First-principles data

1. orthorhombic gadolinium ferrite: PBE (remark: the highest polar mode's) TO phonon frequency at Γ 496 1/cm
2. cubic gallium(III) arsenide: LDA TO phonon frequency at Γ 269 1/cm [observed: zone-centre TO phonon 268 cm⁻¹ ((100) substrate, Raman)]
3. alpha-gallium(II) telluride: B3LYP (remark: it relaxed far from the starting structure; the highest polar mode's) TO phonon frequency at Γ 263 1/cm
4. zircon-type neodymium orthovanadate: r2SCAN0 (remark: the highest polar mode's) TO phonon frequency at Γ 836 1/cm
5. CsCl-type TlI (space group Pm-3m): revPBE (remark: negative for an imaginary frequency, so the structure is unstable in this method) TO phonon frequency at Γ -21.3 1/cm [observed: zone-centre TO phonon 52 cm⁻¹ (CsCl type)]
6. CsCl-type caesium bromide: vdW-DF3-opt2 TO phonon frequency at Γ 76.9 1/cm [observed: zone-centre TO phonon 75 cm⁻¹ (CsCl type)]
7. cubic dimagnesium silicide: MS2 TO phonon frequency at Γ 284 1/cm [observed: zone-centre TO phonon 271 cm⁻¹ (300 K, dispersive Fourier reflection spectroscopy)]
8. wulfenite (PbMoO4) (space group I41/a): B3LYP (remark: the highest polar mode's) TO phonon frequency at Γ 767 1/cm
9. α-elemental tin: PBE TO phonon frequency at Γ 172 1/cm, LO phonon frequency at Γ 172 1/cm [observed: zone-centre TO phonon 200 cm⁻¹ (diamond, k = 0), zone-centre LO phonon 200 cm⁻¹ (298 K, semiconducting form)]
10. Bi2Mo2O9 (space group P21/c): HSE06+D3 (remark: D3 may have made this false; the highest polar mode's) TO phonon frequency at Γ 962 1/cm
11. orthorhombic caesium sulphate: BLYP (remark: the highest polar mode's) TO phonon frequency at Γ 1037 1/cm
12. diamond cubic elemental silicon (space group No. 227): optB86b-vdW TO phonon frequency at Γ 506 1/cm, LO phonon frequency at Γ 506 1/cm [observed: zone-centre TO phonon 15.53 THz (diamond), zone-centre LO phonon 519 cm⁻¹ (diamond, 300 K)]
13. α-MoO3 (space group Pnma): r2SCAN0 (remark: the highest polar mode's) TO phonon frequency at Γ 1122 1/cm
14. potassium triniobate (space group No. 63): PBE0 (remark: the highest polar mode's) TO phonon frequency at Γ 1024 1/cm
15. fluorite-type SrCl2 (space group Fm-3m): rVV10 TO phonon frequency at Γ 145 1/cm [observed: zone-centre TO phonon 138 cm⁻¹ (fluorite, single crystal, 300 K, infrared reflectivity)]
16. kyawthuite (bismuth antimonate): r2SCAN+D4 (remark: the highest polar mode's) TO phonon frequency at Γ 708 1/cm
17. zinc-blende indium(III) phosphide (space group No. 216): rVV10 TO phonon frequency at Γ 283 1/cm [observed: zone-centre TO phonon 303.7 cm⁻¹ (bulk reference value)]
18. orthorhombic YFeO3 (space group Pnma): PBE+D3 (remark: the highest polar mode's) TO phonon frequency at Γ 523 1/cm
19. zinc-blende BP (space group F-43m): PBE+D3 TO phonon frequency at Γ 822 1/cm [observed: zone-centre TO phonon 24.6 THz]
20. alpha-caesium chloride (space group No. 221): RPBE TO phonon frequency at Γ 48.3 1/cm [observed: zone-centre TO phonon 99 cm⁻¹ (infrared reflectivity oscillator fit)]
21. FeSb2O4 (space group P42/mbc): PBE+U (remark: the highest polar mode's) TO phonon frequency at Γ 651 1/cm
22. rock-salt LiCl (space group Fm-3m): B3LYP TO phonon frequency at Γ 134 1/cm [observed: zone-centre TO phonon 191 cm⁻¹ (infrared reflectivity oscillator fit)]
23. NiO (space group Fm-3m): vdW-DF3-opt2 TO phonon frequency at Γ 356 1/cm [observed: zone-centre TO phonon 390 cm⁻¹ (rock-salt, far-IR reflectance)]
24. strontium ferrite (space group No. 194): r²SCAN (remark: the highest polar mode's) TO phonon frequency at Γ 665 1/cm